Computed values

When the reaction RuCl2(CO)3* + Si* → RuCl(CO)3* + SiCl* on Ru(0001) is calculated with harmonic transition-state theory on rev-vdW-DF2 (remark: this method missed its lab check on barriers; a ligand is bound by another atom than usual; only an estimate, as no saddle converged; further bonds break past the saddle), the log10(k_rev/s⁻¹) at 300 °C, per site at unit coverages is 3.4.
We ran harmonic transition-state theory on RPBE//rev-vdW-DF2 on the reaction SiI* + H* → HI* + Si* on Si-terminated NiSi2(111) precovered with 15.6 Si per nm² (1.15 nm² of surface per periodic cell) (remark: an adsorbed state may be short-lived; the surface itself rearranges; no saddle, and the path may rise further) and found that its log10(k_rev/s⁻¹) at 300 °C, per site at unit coverages is 9.5.
We ran harmonic transition-state theory on r2SCAN+rVV10//rev-vdW-DF2 on the reaction O3* → O2* + O* on Ir(111) precovered with 1.9 hfac per nm² (1.61 nm² cell, hfac: hexafluoroacetylacetonate) (remark: the same calculation in rev-vdW-DF2 missed its lab check on clean surfaces' barriers; no saddle, as the path falls straight to the products) and found that its log10(k_rev/s⁻¹) at 300 °C, per site at unit coverages is -5.7 and its log10(reaction probability per collision from the gas) at 300 °C, site blocking by the layer ignored is 0.0.